| compound | space group | system | method | remark | result |
|---|---|---|---|---|---|
| In5GaP6 | P3m1 | +1% biaxial strain in the (0001) plane | WC | - | calculated minimum direct energy gap 0.330 eV |
| AuCuO4Sr2 | #12 | - | DFT (PBEsol) | doubtful: two programs disagree under PBEsol | electron effective mass 0.64 m0 |
| Bi4O8PbSr | #8 | in the unit cell of BaSrBi4O8 | TASK | - | electron effective mass 0.51 m0 |
| V4WRu | P4/mmm | - | MACE-MPA-0 (machine-learned potential) | without LO-TO splitting | ω_max(Γ) 331 1/cm |
| BiIn2Pd4SbZr4 | #82 | +1.5% biaxial strain parallel to (001) | HSE06 hybrid DFT | - | volume per atom 22 Å^3/atom |
| VFe3 | Pm-3m | - | MACE-MPA-0 (machine-learned potential) | - | volume per atom 11 Å^3/atom |
| AsS3Tl3 | #160 | -0.8% biaxial strain parallel to (0001) | GW (G0W0 from PBE) | - | calculated VBM–CBM gap 1.3 eV |
| Ru4RhNi | P3m1 | - | HSE06 hybrid DFT | - | electronic density of states near the Fermi level (within about 0.2 eV) 0.709 states/eV per atom |
| Hf3Pt4 | #139 | - | PET-OMAD-S (machine-learned potential) | - | volume per atom 18 Å^3/atom |
| K2UO4 (potassium monouranate) | #139 | - | DFT (PBEsol) | - | calculated VBM–CBM gap 2.0 eV |
| Al3As8Ga3In2 | #156 | (10-10) in-plane biaxial strain of -2.4%, no out-of-plane cell relaxation | DFT (PBEsol) | doubtful: two programs disagree under PBEsol | strain energy Es 15.22 meV atom⁻¹ |
| AuLaSiZn2 | #44 | uniaxially strained by +1.2% along [100] | PET-MAD-S 1.6 (machine-learned potential) | - | volume per atom 19 Å^3/atom |